Relaxed structures from a DFT study of In on Ga's site next to Si on Ga's site in Ga2O3 (C2/m); on the Ga site with 6 O at 1.94 to 2.07 Å and the Ga site with 4 O at 1.84 to 1.87 Å

They can include metastable forms, forms that only their symmetry keeps from distorting, and reference structures, such as a clean host or a free molecule. Many lattices were held, and may come from another functional. Learned potentials proposed many of the starting structures, and made any amorphous part.

A supercell with the defect (66 Ga, 1 In, 102 O and 1 Si atoms, charge +1), relaxed in r2SCAN:
170
Lattice="-3.3507 -4.5598 -11.2842 -1.3888 -12.1593 5.641 -10.8679 6.0797 -5.6454" pbc="T T T"
Ga -13.516 1.52 -15.266
O -13.029 -4.571 -13.478
O -13.041 -1.517 -13.492
O -13.024 1.533 -13.495
Ga -10.177 -3.038 -12.954
Ga -10.174 0.011 -12.951
O -9.183 -4.562 -12.66
O -9.188 -1.517 -12.658
Ga -13.412 -6.08 -12.319
Ga -13.389 -3.037 -12.337
Ga -13.382 0.007 -12.338
O -5.38 -4.559 -11.661
O -11.505 -6.089 -11.589
O -11.516 -3.04 -11.647
O -11.51 0.004 -11.642
O -13.558 -7.584 -10.911
O -7.431 -6.078 -10.949
O -13.559 -4.581 -10.91
O -7.447 -3.052 -10.932
O -13.563 -1.522 -10.933
Ga -11.692 -10.659 -10.261
Ga -11.675 -7.614 -10.256
Ga -11.69 -4.541 -10.253
Ga -5.546 -6.081 -10.238
Ga -5.55 -3.042 -10.25
Ga -11.684 -1.517 -10.243
Ga -11.687 1.503 -10.229
O -9.779 -7.592 -9.854
O -3.639 -6.08 -9.919
O -9.801 -4.548 -9.935
O -9.782 -1.521 -9.918
O -9.786 1.508 -9.91
Ga -8.794 -9.15 -9.677
Ga -8.777 -6.049 -9.675
Ga -8.787 -3.038 -9.633
Ga -8.782 -0.007 -9.619
O -12.036 -12.164 -9.085
O -12.047 -9.122 -9.112
O -5.91 -7.594 -9.06
O -5.891 -4.554 -9.091
O -12.042 -3.046 -9.084
O -5.92 -1.528 -9.083
O -12.046 -0.012 -9.074
O -12.025 3.029 -9.07
O -12.034 -6.057 -8.945
O -8.332 -12.188 -7.851
O -8.305 -9.248 -7.919
O -8.268 -5.931 -7.922
O -8.378 -3.035 -7.843
O -8.322 -0.007 -7.843
Ga -5.444 -13.675 -7.298
Ga -5.443 -10.64 -7.302
Ga -11.65 -9.115 -7.336
Ga -5.378 -7.597 -7.296
Si -11.632 -6.055 -7.35
Ga -5.427 -4.555 -7.316
Ga -11.596 -3.071 -7.313
Ga -5.452 -1.518 -7.309
Ga -11.572 -0.022 -7.3
Ga -11.564 3.024 -7.29
O -10.801 -7.447 -7.108
O -10.696 -4.72 -7.075
O -4.445 -12.16 -7.005
O -10.598 -10.595 -7.021
O -4.419 -9.137 -7.009
O -4.413 -6.061 -7.02
O -4.441 -3.029 -7.014
O -10.595 -1.561 -7.007
O -10.576 1.499 -7.006
O -10.574 4.556 -7.043
Ga -8.669 -13.701 -6.692
Ga -8.675 -10.686 -6.685
In -8.683 -7.589 -6.721
Ga -8.641 -4.527 -6.671
Ga -2.545 -3.038 -6.687
Ga -8.684 -1.512 -6.68
Ga -8.67 1.512 -6.679
O -12.821 -6.047 -6.195
O -6.782 -13.684 -6
O -6.775 -10.647 -5.998
O -12.914 -9.11 -5.988
O -6.752 -4.543 -6
O -6.786 -1.528 -6
O -6.783 1.511 -5.999
O -6.67 -7.591 -5.948
O -8.84 -12.172 -5.288
O -8.832 -9.196 -5.254
O -8.825 -5.976 -5.253
O -2.692 -4.548 -5.286
O -8.846 -3.048 -5.297
O -2.659 -1.482 -5.29
O -8.838 -0.01 -5.281
O -8.834 3.037 -5.289
Ga -6.949 -12.164 -4.597
Ga -6.924 -9.128 -4.582
Ga -13.051 -7.639 -4.588
Ga -6.907 -6.067 -4.578
Ga -6.923 -3.033 -4.603
Ga -6.944 -0.005 -4.595
Ga -6.945 3.032 -4.601
O -5.032 -15.202 -4.285
O -5.041 -12.164 -4.272
O -5.024 -9.117 -4.261
O -11.129 -7.604 -4.343
O -5.01 -6.07 -4.257
O -11.164 -4.537 -4.305
O -5.013 -3.026 -4.276
O -11.165 -1.515 -4.262
O -5.034 -0.004 -4.28
O -11.163 1.521 -4.26
Ga -4.051 -13.682 -3.983
Ga -4.05 -10.642 -3.983
Ga -10.174 -9.142 -3.962
Ga -4.025 -7.597 -3.977
Ga -10.185 -6.059 -3.972
Ga -4.023 -4.548 -3.979
Ga -10.162 -3.025 -3.968
Ga -4.019 -1.508 -3.992
Ga -10.168 0.003 -3.967
Ga -10.163 3.039 -3.981
O -7.291 -10.647 -3.432
O -7.31 -7.595 -3.44
O -7.271 -4.543 -3.438
O -7.302 -1.527 -3.433
O -7.303 1.514 -3.441
O -3.57 -13.685 -2.213
O -3.585 -10.632 -2.21
O -9.709 -9.127 -2.198
O -3.556 -7.603 -2.201
O -9.709 -6.08 -2.208
O -3.555 -4.555 -2.205
O -9.691 -3.036 -2.195
O -3.545 -1.52 -2.219
O -3.56 1.508 -2.218
Ga -6.834 -10.64 -1.657
Ga -6.83 -7.598 -1.666
Ga -6.816 -4.556 -1.665
Ga -6.833 -1.52 -1.657
O -5.839 -12.163 -1.37
O -5.837 -9.12 -1.369
O -5.826 -6.08 -1.382
O -11.959 -4.557 -1.393
O -5.83 -3.033 -1.345
Ga -3.934 -12.158 -1.072
Ga -3.918 -6.081 -1.051
Ga -3.91 -3.039 -1.058
Ga -3.917 -0.007 -1.06
Ga -3.932 -9.116 -1.049
Ga -10.061 -7.604 -1.048
Ga -10.054 -4.562 -1.048
O -2.039 -9.127 -0.351
O -8.174 -7.605 -0.369
O -8.161 -4.556 -0.367
O -2.038 -6.083 -0.35
O -2.032 -3.041 -0.344
O -10.224 -6.079 0.346
O -4.088 -4.557 0.342
O -4.062 -10.669 0.351
O -4.092 -7.606 0.358
Ga -2.198 -10.595 1.05
Ga -2.205 -7.584 1.05
Ga -2.206 -4.556 1.057
O -6.442 -6.104 1.331
O -6.423 -9.136 1.355
Ga -5.421 -10.648 1.648
Ga -5.437 -7.612 1.657
O -2.486 -12.16 2.145
O -2.567 -9.105 2.212
O -2.555 -6.075 2.208
Ga -2.086 -12.159 3.957
